In experiments on RuSi (P213), a = 4.7 Å (cubic, T^4) and the density is 8.3 g/cm³ (cubic, T^4). At the HSE06 level, B20 RuSi shows a lattice constant a of 4.683 Å, a mass density of 8.351 g/cm³, an average nearest-neighbor distance ⟨d_NN⟩ of 2.362 Å, a distance from ruthenium to the closest atom in its first coordination shell of 2.362 Å and a longest Ru bond length in the first coordination shell of 2.868 Å.
At the HISS level, Ti4MoAl3 in I4/mmm shows a density of electronic states g(E) within roughly 0.2 eV on either side of the Fermi level of 0.540 states/eV per atom.